[r²SCAN+rVV10] Rh(001)/SrO(110) (rock salt structure) stack (remark: this method failed a lab check: a work of adhesion's change between two substrates): work of interfacial separation per unit area = 1.74 J m-2, W_adh (upper limit 2 × metal surface energy) = 1.74 J m-2, contact angle θ = 116 °
[r²SCAN+rVV10] ε-Ni3N(0001)/cubic BaMoO3(110) interface: interface separation energy = 2.31 J m-2, d_min (film–substrate) = 1.76 Å, contact potential difference = 2.13 eV
[r²SCAN+rVV10] face-centered cubic Al(111)/orthorhombic TlF(100) interface: d_min (film–substrate) = 3.22 Å, interface dipole (ID) = 0.453 eV
[DFT (r2SCAN)] a-Si0.9Ca0.1O1.9 deposited on 4H-SiC (remark: a learned potential made the glass): density of the dielectric = 2.31 g/cm^3, relative permittivity of the insulating film at optical frequencies = 2.21
[r²SCAN+rVV10 with HSE06 band edges] monoclinic As2S3(010)/cubic BaSnO3(110) interface: band offset VBM(film) − VBM(substrate) = 1.47 eV, band offset CBM(film) − CBM(substrate) = 1.59 eV
[DFT (r2SCAN)] CoPd on a-HfO2 (remark: a learned potential made the glass; this method failed a lab check: effective work function on HfO₂): WF_eff = 4.68 eV
[r²SCAN+rVV10] P63/mcm Hf5Ge3(10-10) on Cmce BaB2Se6(001) (remark: this method failed a lab check: work of separation): interface separation energy = 2.94 J m-2
[r²SCAN+rVV10] orthorhombic V2B3(010)/hexagonal Ta2GaC(0001) interface: interface separation energy = 5.12 J m-2, d_min (film–substrate) = 2.53 Å, contact potential difference = -1.13 eV
[r²SCAN+rVV10 with HSE06 band edges] fcc Ni(100)/cubic MgTe2(100) interface (remark: this method failed a lab check: a barrier's change between two metals on one substrate): n-SBH = 0.601 eV, p-SBH = 1.14 eV
[r²SCAN+rVV10] cubic Sc3InN(110)/orthorhombic Ba2ZnAs2(010) interface: d_min (film–substrate) = 2.65 Å, interface dipole (ID) = 0.898 eV
[r²SCAN+rVV10] hexagonal YCu5(11-21)/monoclinic Al2O3(100) interface (remark: this method failed a lab check: work of separation): interface separation energy = 0.775 J m-2
[r²SCAN+rVV10] Ta4AlC3 MAX phase: Wad on Ni(111) (r²SCAN+rVV10) = 5.43 J m-2
[r²SCAN+rVV10] tetragonal CuAl2(110)/cubic ZrO2(111) interface: d_min (film–substrate) = 1.82 Å, interface dipole (ID) = 1.05 eV
[r²SCAN+rVV10 with HSE06 band edges] tetragonal ZnSnP2(110)/cubic perovskite RbCaF3(110) interface: band offset VBM(film) − VBM(substrate) = 5.24 eV, band offset CBM(film) − CBM(substrate) = -1.76 eV
[HSE06 with r²SCAN's spin-orbit shift] WSSe/HfSe2 van der Waals heterostructure: calculated bandgap of the bottom layer = 1.13 eV, calculated bandgap of the top layer = 1.90 eV
[HSE06 with r²SCAN's spin-orbit shift] MoSeTe/PtSe2 van der Waals heterostructure: calculated bandgap of the bottom layer = 1.74 eV, calculated bandgap of the top layer = 1.59 eV
[r²SCAN with HSE06 band edges] HfB2/InAlP2(110) Schottky contact (remark: this method failed a lab check: a barrier's change between two contacts on one III–V crystal; this method failed a lab check: a barrier's change between two nitrides or other such compounds on Si or Ge): n-SBH = 0.856 eV, p-SBH = 1.38 eV
[r²SCAN+rVV10] rhombohedral BaGeF6(01-12)/orthorhombic BeSiN2(010) interface, coincidence cell 2: interface separation energy = 0.787 J m-2, d_min (film–substrate) = 1.76 Å, interface dipole (ID) = -1.38 eV
[DFT (r2SCAN)] Sc5Zr3N8 (R-3m): bulk modulus = 231 GPa
[r²SCAN+rVV10 with HSE06 band edges] TiNBr/HfNCl van der Waals heterostructure (remark: this method failed a lab check: barrier for holes): band offset VBM(bottom layer) − VBM(top layer) = -0.512 eV
[r²SCAN+rVV10 with HSE06 band edges] hexagonal MoS2(0001)/rhombohedral RhF3(01-12) interface: band offset VBM(film) − VBM(substrate) = 1.95 eV, band offset CBM(film) − CBM(substrate) = 0.193 eV
[HSE06 with r²SCAN's spin-orbit shift] MoSeTe on WSSe: calculated bandgap of the bottom layer = 1.90 eV, calculated bandgap of the top layer = 1.59 eV
[r²SCAN+rVV10 with HSE06 band edges] α-CaF2(110)/monoclinic In6S7(101) interface: band offset VBM(film) − VBM(substrate) = -4.97 eV, band offset CBM(film) − CBM(substrate) = 3.82 eV
[DFT (r2SCAN)] CaZrSb (P4/nmm), partner: MgO(001), face: (0 0 1): work of adhesion to MgO(001) (r2SCAN) = 0.32 J m-2
[r²SCAN+rVV10 with HSE06 band edges] P42/mnm MgF2(100) on I41/a NbO2(100): band offset VBM(film) − VBM(substrate) = -6.12 eV, band offset CBM(film) − CBM(substrate) = 1.99 eV
[r²SCAN+rVV10] Td-TaIrTe4(001)/tetragonal MoSi2(001) interface: interface separation energy = 0.703 J m-2, d_min (film–substrate) = 2.66 Å, contact potential difference = -0.108 eV
[r²SCAN with HSE06 band edges] Ti5Ge3/CdTe(001) Schottky contact (remark: this method failed a lab check: a barrier's change between two contacts on one III–V crystal; this method failed a lab check: a barrier's change between two nitrides or other such compounds on Si or Ge): n-SBH = 0.431 eV, p-SBH = 0.812 eV
[r²SCAN+rVV10 with HSE06 band edges] single-layer phosphorene contacted by Ir(100) (remark: the sheet didn't stay whole; this method failed a lab check: a barrier's change between two contacts, against spectra): n-SBH = 0.0377 eV, p-SBH = 1.48 eV
[r²SCAN+rVV10] rhombohedral Sr2NBr(0001)/rhombohedral Sr2NI(0001) interface, coincidence cell 2: interface separation energy = 1.16 J m-2, d_min (film–substrate) = 3.32 Å, interface dipole (ID) = -0.272 eV
[r²SCAN+rVV10 with HSE06 band edges] hexagonal Zr(0001)/hexagonal CdS(0001)A interface (remark: this method failed a lab check: a barrier's change between two metals on one substrate): n-SBH = -0.0150 eV, p-SBH = 2.21 eV
[r²SCAN+rVV10 with HSE06 band edges] tetragonal BaZrN2(001)/orthorhombic Sr2Si(001) interface: band offset VBM(film) − VBM(substrate) = -1.51 eV, band offset CBM(film) − CBM(substrate) = -0.314 eV
[DFT (r2SCAN)] Cu5Ag4 (001) (I4/mmm): surface formation energy = 1.0 J m-2